Simulation summary

When the surface reaction Al(CH3CH(CH3)O)I(ads) → AlI(ads) + CH3CH(CH3)O(ads) on aluminum-terminated Al3Ti(110) is calculated with RPBE//rev-vdW-DF2 (remark: this method puts whole depositions too far uphill), the reaction energy with each species adsorbed separately is 0.42 eV.

We ran r2SCAN+rVV10 on polar orthorhombic (Pca21) HfO2 with Ba on 3.12% of the cation sites and compensating vacancies on 1.56% of the O sites ((001) film at +3% biaxial strain, one quasi-random Hf31BaO63 cell, single domain, axis 1 the long one and 3 along the polarization as counted from fluorite) (remark: not checked against measurements) and found that its piezoelectric strain coefficient d33,f of a clamped thin film, normal to the film plane is -11.18 pm/V.

When the etch reaction MnCl2(s) + 2 CH4(g) → Mn(CH3)2(g) + 2 HCl(g) of bulk solid MnCl2 in R-3m is calculated with RPBE//r2SCAN+rVV10 (remark: only r2SCAN+rVV10 has a lab check's verdict), the overall energy of reaction per atom etched is 5.13 eV.

When the reaction N-H* + HfCp2Me2 → N-Hf(C5H5)2Me* + CH4 (HfCp2Me2 = bis(cyclopentadienyl)dimethylhafnium) at a full inhibitor layer of acetylacetone (enol) (bound by Hacac + NH2* → C5H7O2* + NH3; 3.4 per nm²) on amorphous Si3N4 with 4.3 NH2 and 4.3 NH per nm² (1.16 nm² cell, gas at 10 Pa) is calculated with transition-state theory on optB88-vdW//r2SCAN+rVV10 (remark: not checked against measurements; from a constrained structure, not a true saddle; its edge-sharing tetrahedra may be unusually reactive; one patch of a glass that a learned potential made; the final products' energy is unknown; the slab has a lower form; with estimated vibrations), the common logarithm of the net per-site reaction rate in s⁻¹ at 150 °C, competition from other reactions ignored is -89.3, the common logarithm of the net per-site reaction rate in s⁻¹ at 250 °C, competition from other reactions ignored is -72.8 and the common logarithm of the net per-site reaction rate in s⁻¹ at 350 °C, competition from other reactions ignored is -61.6.